MnAl2 [P4/mmm], on the lattice of MnGa2 by v2-sregTM -> magnetic moment 0.51 μB per atom
rock-salt InP [Fm-3m], -1.5% uniaxial strain along [111] by r2SCAN-L -> calculated band gap 0.00 eV; vs experimental value: unstrained InP (F-43m): band gap 1.34 eV (298 K)
BaGaPRh2 [Fmm2] by r2SCAN+D3(BJ)-ATM+SOC -> density of states within about 0.4 eV of the Fermi level 0.271 states/eV per atom
CdS2Zn [R3m], -0.8% uniaxial strain along [0001] by DFT-r2SCAN -> calculated smallest direct gap 1.848 eV
Ca2GaO6Pt [R-3], at 8 GPa by DFT-r2SCAN -> change in volume -4.042 %
indium(III) phosphate (InPO4) [I41/amd] by DFT-r2SCAN -> calculated smallest direct gap 3.973 eV
BeGeK2Te4 [I-4], +3% biaxial strain in the (001) plane, other dimensions held by SOGGA11 -> mean electronic relative permittivity 6.710, long-wavelength refractive index (mean over directions) 2.590
Ta2MoCB2 [Pm] by DFT-r2SCAN -> density 11.72 g/cm³, mean distance to the nearest neighbour 1.929 Å, lattice constant a 4.732 Å, lattice constant b 3.196 Å, lattice constant c 4.797 Å, β of the conventional cell 106.4 °